DFT results

At the HSE06 level, Mg3InN3 in P4/mmm shows a N(E) within ~0.2 eV of E_F of 0.307 states/eV per atom.

At the HSE06 level, Zr6Al3CN2 in C2/m shows a N(E) within ~0.4 eV of E_F of 0.283 states/eV per atom, a shear modulus (VRH average) of 93.90 GPa, a modulus of elasticity (Hill average) of 231.1 GPa, a Poisson's ratio (Hill) of 0.231, a longitudinal sound velocity v_l (polycrystalline) of 6.918 km/s and an isotropic aggregate V_S of 4.094 km/s.